Simulation summary

Formula & Space group & Case & Theory & Remark & Result \\
\hline
MoPd$_6$Zn & P4/mmm & neutral Zn$_\text{Mo}$ defect, 32-atom cell, from the pure elements & DFT (PBEsol) & - & defect formation enthalpy ΔH$_f$ -1.09 eV \\
TaVSi$_2$As$_2$ & P4mm & - & WC & - & DOS within ~0.4 eV of E$_F$ 0.301 states/eV per atom \\
AgP$_2$VS$_6$ & - & Zn$_\text{P}$ defect in a sheet, 1 in 4 & N12-SX & not the ground state; doubtful & CBM depth below vacuum 5.59 eV \\
Ti2PBi & P63/mmc & - & HSEsol & - & DOS within ~0.4 eV of E$_F$ 0.353 states/eV per atom \\